First-principles data

1. polar orthorhombic Hf<sub>0.5</sub>Zr<sub>0.5</sub>O<sub>2</sub> (space group 29) with cation-site Ca at 3.12% and compensating O vacancies on 1.56% of the O sublattice, no applied stress, one quasirandom Zr<sub>16</sub>Hf<sub>15</sub>CaO<sub>63</sub> supercell, single-domain homogeneous reversal by way of the T phase (P4_2/nmc): r2SCAN+rVV10 (remark: this method missed its lab check; real films switch at far lower fields) intrinsic switching field from the maximum slope of the energy path, forward 10.2 MV/cm, intrinsic E<sub>c</sub> from the steepest slope of the path (backward) 9.0 MV/cm
2. wz-Al<sub>0.67</sub>Sc<sub>0.33</sub>N with a cation-site B concentration of 16.7%, (0001) layer under equibiaxial strain of -3%, one Al<sub>24</sub>Sc<sub>16</sub>B<sub>8</sub>N<sub>48</sub> special quasi-random cell, domain-wall-free polarity inversion through the h-BN-like layered structure: GGA-PBEsol (remark: the same calculation in r2SCAN+rVV10 missed its lab check; real films switch at far lower fields) intrinsic switching field from the maximum slope of the energy path, forward 29.9 MV/cm, intrinsic E<sub>c</sub> from the steepest slope of the path (backward) 28.5 MV/cm
3. polar orthorhombic ZrO<sub>2</sub> (space group 29) with cation-site Sc at 6.25% and compensating O vacancies on 1.56% of the O sublattice, zero stress, single Zr<sub>30</sub>Sc<sub>2</sub>O<sub>63</sub> SQS, homogeneous polarization switching via Pbcm, O ions crossing the cation planes: r²SCAN (remark: the same calculation in r2SCAN+rVV10 missed its lab check; real films switch at far lower fields) intrinsic switching field from the maximum slope of the energy path, forward 15.4 MV/cm, intrinsic E<sub>c</sub> from the steepest slope of the path (backward) 15.2 MV/cm
4. wurtzite Ga0.75Sc0.25N with Gd on 8.33% of the cation sites, stress-free, one quasi-random Ga32Sc12Gd4N48 cell, uniform polarization reversal through the layered hexagonal structure: GGA-PBEsol (remark: the same calculation in r2SCAN+rVV10 missed its lab check; real films switch at far lower fields) intrinsic switching field from the maximum slope of the energy path, forward 20.1 MV/cm, intrinsic E<sub>c</sub> from the steepest slope of the path (backward) 19.7 MV/cm
5. polar o-HfO<sub>2</sub> with 6.25% of the cations replaced by Ti, (111) thin film, in-plane biaxial strain +3%, one Hf<sub>30</sub>Ti<sub>2</sub>O<sub>64</sub> quasirandom supercell, homogeneous ferroelectric switching along the Pbcm path in which O²⁻ penetrates the cation planes: r2SCAN+rVV10 (remark: this method missed its lab check; real films switch at far lower fields) intrinsic switching field from the maximum slope of the energy path, forward 16.7 MV/cm, intrinsic E<sub>c</sub> from the steepest slope of the path (backward) 17.7 MV/cm
6. Hf<sub>0.5</sub>Zr<sub>0.5</sub>O<sub>2</sub> (polar orthorhombic, Pca2_1) with Sc on 6.25% of cation sites and O-site vacancies of which 1.56% of O sites are compensating and 3.12% uncompensated, no applied stress, one quasirandom Hf<sub>15</sub>Zr<sub>15</sub>Sc<sub>2</sub>O<sub>61</sub> supercell, single-domain homogeneous reversal by way of the T phase (P4_2/nmc): r²SCAN (remark: the same calculation in r2SCAN+rVV10 missed its lab check; real films switch at far lower fields) intrinsic switching field from the maximum slope of the energy path, forward 11.6 MV/cm, intrinsic E<sub>c</sub> from the steepest slope of the path (backward) 10.3 MV/cm
7. polar orthorhombic (Pca21) HfO2 with Sr on 3.12% of the cation sites and compensating vacancies on 1.56% of the O sites, (111) film at -2% biaxial strain, one quasi-random Hf31SrO63 cell, uniform polarization reversal with oxygen crossing the cation planes, through Pbcm: r²SCAN (remark: the same calculation in r2SCAN+rVV10 missed its lab check; real films switch at far lower fields) intrinsic switching field from the maximum slope of the energy path, forward 18.9 MV/cm, intrinsic E<sub>c</sub> from the steepest slope of the path (backward) 21.3 MV/cm
8. polar orthorhombic HfO<sub>2</sub> (space group 29) with cation-site Dy at 12.5% and compensating O vacancies on 3.12% of the O sublattice, no applied stress, Hf<sub>28</sub>Dy<sub>4</sub>O<sub>62</sub> quasirandom supercell (one configuration), homogeneous reversal via polar-spacer layer interchange: GGA-PBEsol (remark: the same calculation in r2SCAN+rVV10 missed its lab check; real films switch at far lower fields) intrinsic switching field from the maximum slope of the energy path, forward 9.0 MV/cm, intrinsic E<sub>c</sub> from the steepest slope of the path (backward) 2.8 MV/cm
9. polar o-HfO<sub>2</sub> with 3.12% of the cations replaced by Ce, zero stress, single Hf<sub>31</sub>CeO<sub>64</sub> SQS, homogeneous polarization switching via Pbcm, O ions crossing the cation planes: r2SCAN+rVV10 (remark: this method missed its lab check; real films switch at far lower fields) intrinsic switching field from the maximum slope of the energy path, forward 17.1 MV/cm, intrinsic E<sub>c</sub> from the steepest slope of the path (backward) 17.0 MV/cm
10. polar Pca2₁ phase of HfO<sub>2</sub> with 6.25 cat.% La and 3.12 cat.% Mo, zero stress, single Hf<sub>29</sub>La<sub>2</sub>MoO<sub>64</sub> SQS, homogeneous polarization switching via Pbcm, O ions crossing the cation planes: r²SCAN (remark: the same calculation in r2SCAN+rVV10 missed its lab check; real films switch at far lower fields) intrinsic switching field from the maximum slope of the energy path, forward 18.2 MV/cm, intrinsic E<sub>c</sub> from the steepest slope of the path (backward) 18.1 MV/cm
11. wz-GaN with a cation-site Sc concentration of 58.3%, 0 GPa, one Sc<sub>28</sub>Ga<sub>20</sub>N<sub>48</sub> quasirandom supercell, spatially uniform +P to −P switching through P6_3/mmc: r²SCAN (remark: the same calculation in r2SCAN+rVV10 missed its lab check; real films switch at far lower fields) intrinsic switching field from the maximum slope of the energy path, forward 5.2 MV/cm, intrinsic E<sub>c</sub> from the steepest slope of the path (backward) 4.9 MV/cm
12. polar orthorhombic HfO<sub>2</sub> (space group 29) with cation-site Ca at 3.12% and compensating O vacancies on 1.56% of the O sublattice, (001) thin film, in-plane biaxial strain -3%, one Hf<sub>31</sub>CaO<sub>63</sub> quasirandom supercell, homogeneous ferroelectric switching along the Pbcm path in which O²⁻ penetrates the cation planes: r²SCAN (remark: the same calculation in r2SCAN+rVV10 missed its lab check; real films switch at far lower fields) intrinsic switching field from the maximum slope of the energy path, forward 21.7 MV/cm, intrinsic E<sub>c</sub> from the steepest slope of the path (backward) 21.0 MV/cm
13. polar o-Hf<sub>0.5</sub>Zr<sub>0.5</sub>O<sub>2</sub> with 6.25% of the cations replaced by Ti, (111)-oriented film at 0% epitaxial strain, biaxial, one Hf<sub>15</sub>Zr<sub>15</sub>Ti<sub>2</sub>O<sub>64</sub> special quasirandom structure, uniform switching through the t-phase: LDA (remark: the same calculation in r2SCAN+rVV10 missed its lab check; real films switch at far lower fields) intrinsic switching field from the maximum slope of the energy path, forward 14.0 MV/cm, intrinsic E<sub>c</sub> from the steepest slope of the path (backward) 13.9 MV/cm
14. Y–Ti co-doped polar o-phase ZrO<sub>2</sub> (Pca2_1) with Y on 6.25% and Ti on 3.12% of cation sites, compensated by vacancies on 1.56% of O sites, no applied stress, one quasirandom Zr<sub>29</sub>Y<sub>2</sub>TiO<sub>63</sub> supercell, single-domain homogeneous reversal by way of the T phase (P4_2/nmc): r²SCAN (remark: the same calculation in r2SCAN+rVV10 missed its lab check; real films switch at far lower fields) intrinsic switching field from the maximum slope of the energy path, forward 6.9 MV/cm, intrinsic E<sub>c</sub> from the steepest slope of the path (backward) 6.4 MV/cm
15. Pca21-phase ZrO<sub>2</sub> with Si on 6.25% of cation sites, the Si dopants taking adjacent cation planes normal to the polar phase's c axis in succession, Pbcm-mediated uniform switching, O displaced through the metal planes, Zr<sub>30</sub>Si<sub>2</sub>O<sub>64</sub> supercell, no external stress: r2SCAN+rVV10 (remark: this method missed its lab check; real films switch at far lower fields) intrinsic switching field from the maximum slope of the energy path, forward 15.9 MV/cm, intrinsic E<sub>c</sub> from the steepest slope of the path (backward) 15.9 MV/cm
16. wz-GaN with a cation-site Gd concentration of 4.17%, 0 GPa, one Ga<sub>46</sub>Gd<sub>2</sub>N<sub>48</sub> quasirandom supercell, spatially uniform +P to −P switching through P6_3/mmc: r²SCAN (remark: the same calculation in r2SCAN+rVV10 missed its lab check; real films switch at far lower fields) intrinsic switching field from the maximum slope of the energy path, forward 37.4 MV/cm, intrinsic E<sub>c</sub> from the steepest slope of the path (backward) 37.5 MV/cm
17. polar orthorhombic ZrO<sub>2</sub> (space group 29) with cation-site Mg at 3.12% and compensating O vacancies on 1.56% of the O sublattice, (001)-oriented film at -2% epitaxial strain, biaxial, one Zr<sub>31</sub>MgO<sub>63</sub> special quasirandom structure, uniform switching through the t-phase: GGA-PBEsol (remark: the same calculation in r2SCAN+rVV10 missed its lab check; real films switch at far lower fields) intrinsic switching field from the maximum slope of the energy path, forward 8.3 MV/cm, intrinsic E<sub>c</sub> from the steepest slope of the path (backward) 7.0 MV/cm
18. polar o-Hf<sub>0.5</sub>Zr<sub>0.5</sub>O<sub>2</sub> with 6.25% of the cations replaced by Ce, (001) film, -1% biaxial strain, Hf<sub>15</sub>Zr<sub>15</sub>Ce<sub>2</sub>O<sub>64</sub> SQS cell, homogeneous polarization switching with polar and spacer layers interchanged: r²SCAN (remark: the same calculation in r2SCAN+rVV10 missed its lab check; real films switch at far lower fields) intrinsic switching field from the maximum slope of the energy path, forward 12.6 MV/cm, intrinsic E<sub>c</sub> from the steepest slope of the path (backward) 12.2 MV/cm
19. wurtzite ZnO with 25% Mg on the cation sublattice, the Mg atoms filling neighboring basal planes in turn, stress-free conditions, Zn<sub>36</sub>Mg<sub>12</sub>O<sub>48</sub> computational cell, concerted polarization reversal of the whole cell via the layered hexagonal geometry: r²SCAN (remark: the same calculation in r2SCAN+rVV10 missed its lab check; real films switch at far lower fields) intrinsic switching field from the maximum slope of the energy path, forward 15.2 MV/cm, intrinsic E<sub>c</sub> from the steepest slope of the path (backward) 15.2 MV/cm
20. wurtzite Al0.75Sc0.25N with La on 4.17% of the cation sites, stress-free, one quasi-random Al34Sc12La2N48 cell, uniform polarization reversal through the layered hexagonal structure: LDA (remark: the same calculation in r2SCAN+rVV10 missed its lab check; real films switch at far lower fields) intrinsic switching field from the maximum slope of the energy path, forward 16.4 MV/cm, intrinsic E<sub>c</sub> from the steepest slope of the path (backward) 15.7 MV/cm
21. polar orthorhombic (Pca21) HfO<sub>2</sub> with 6.25% Ce on the cation sites, the dopants filling adjacent cation planes in turn, normal to the b axis, Pbcm-mediated uniform switching, O displaced through the metal planes, Hf<sub>30</sub>Ce<sub>2</sub>O<sub>64</sub> supercell, no external stress: r2SCAN+rVV10 (remark: this method missed its lab check; real films switch at far lower fields) intrinsic switching field from the maximum slope of the energy path, forward 16.9 MV/cm, intrinsic E<sub>c</sub> from the steepest slope of the path (backward) 16.9 MV/cm
22. polar orthorhombic (Pca21) ZrO2 with Sc on 12.5% of the cation sites and Nb on 12.5% of the cation sites, stress-free, one quasi-random Zr24Sc4Nb4O64 cell, uniform polarization reversal with the polar and spacer layers swapping roles: r2SCAN+rVV10 (remark: this method missed its lab check; another path to the same state is lower; real films switch at far lower fields) intrinsic switching field from the maximum slope of the energy path, forward 12.8 MV/cm, intrinsic E<sub>c</sub> from the steepest slope of the path (backward) 12.8 MV/cm
23. wz-GaN with a cation-site B concentration of 8.33%, 0 GPa, one Ga<sub>44</sub>B<sub>4</sub>N<sub>48</sub> quasirandom supercell, spatially uniform +P to −P switching through P6_3/mmc: r2SCAN+rVV10 (remark: this method missed its lab check; real films switch at far lower fields) intrinsic switching field from the maximum slope of the energy path, forward 37.7 MV/cm, intrinsic E<sub>c</sub> from the steepest slope of the path (backward) 38.0 MV/cm
24. polar o-HfO<sub>2</sub> with 12.5% of the cations replaced by Ce, zero stress, single Hf<sub>28</sub>Ce<sub>4</sub>O<sub>64</sub> SQS, homogeneous polarization switching via Pbcm, O ions crossing the cation planes: r2SCAN+rVV10 (remark: this method missed its lab check; real films switch at far lower fields) intrinsic switching field from the maximum slope of the energy path, forward 16.0 MV/cm, intrinsic E<sub>c</sub> from the steepest slope of the path (backward) 15.9 MV/cm